Formula & Space group & System & Method & Remark & Result \\
\hline
BiO$_{6}$SbV(110) surface & C2/c & VSb-terminated, with 4 O beneath and, on the other side, Bi$_{2}$O$_{4}$-terminated, with VSb beneath & r2SCAN+U & - & surface energy γ̄ (mean of top and bottom surfaces) 0.75 J/m2; tensile surface stress averaged over both faces and all in-plane directions 0.2 N/m \\
BaF$_{4}$GeO & Pbcm & missing barium atom (v$_{\mathrm{Ba}}$), at the allowed chemical potentials that minimize its formation energy & r2SCAN with HSE06 band edges & - & defect formation energy with E$_{F}$ halfway between the VBM and CBM 1.50 eV \\
CN$_{2}$OSr$_{2}$ & R$\bar{3}$m & missing strontium atom (v$_{\mathrm{Sr}}$) & r2SCAN with HSE06 band edges & - & no. of unpaired electrons for defect charge -1 1; no. of unpaired electrons for defect charge -2 0.00 \\
ordered In$_{0.5}$Al$_{0.5}$N & Pmc2$_{1}$ & silicon replacing aluminum (Si$_{\mathrm{Al}}$) & r2SCAN with HSE06 band edges & further charges may be stable & (1+/0) thermodynamic transition level above the valence band edge 2.48 eV; (1+/0) thermodynamic transition level below the conduction band edge 0.03 eV \\